{"formula": "reaction HI* → H* + I* on Ru(0001) precovered with 1.3 PhEt per nm²", "case": "1.59 nm² cell, PhEt: ethylbenzene", "xc": "rev-vdW-DF2", "remark": "this method missed its lab check on clean surfaces' barriers; the clean surface's value is doubtful; the clean surface's cell may differ in width", "energy of the transition state less that on the clean surface, both relative to the gas [eV]": 0.17}
{"formula": "reaction MoHCp(CO)3* → MoH(cyclo[CCHCHCHCH])(CO)3* + H* on Mo(110) precovered with 1.7 (Cp) per nm²", "case": "1.75 nm² of surface per periodic cell", "xc": "rev-vdW-DF2", "remark": "this method missed its lab check on clean surfaces' barriers; the barrier may be too high, as the path starts above the reactants' lowest state; the clean surface's value is doubtful; it binds differently on the clean surface", "energy of the transition state less that on the clean surface, both relative to the gas [eV]": -0.05}
{"formula": "elementary step NH3* → NH2* + H* on Ir(211) precovered with 1.6 cyclopentadienyl groups per nm²", "case": "1.82 nm² of surface per periodic cell", "xc": "r²SCAN+rVV10//rev-vdW-DF2", "remark": "the same calculation in rev-vdW-DF2 missed its lab check on clean surfaces' barriers; the clean surface's cell may differ in width", "energy of the transition state less that on the clean surface, both relative to the gas [eV]": 0.44}
{"formula": "reaction Rh(EtCp)(cod)* → Rh(cod)* + (EtCp)* on Rh(211) precovered with 7.3 CO per nm²", "case": "1.78 nm² cell, cod: 1,5-cyclooctadiene", "xc": "RPBE//rev-vdW-DF2", "remark": "the clean surface was searched harder than the layer", "energy of the transition state less that on the clean surface, both relative to the gas [eV]": 2.50}
{"formula": "the reaction AlH(CH3)2* → Al(CH3)2* + H* on Al/Ni-terminated NiAl(110) precovered with 3.7 (Cp) per nm²", "case": "1.64 nm² cell", "xc": "rev-vdW-DF2", "remark": "this method missed its lab check on clean surfaces' barriers; the layer rearranges into a higher form than its reference, and a lower one may exist; the clean surface's cell may differ in width", "energy of the transition state less that on the clean surface, both relative to the gas [eV]": 0.76}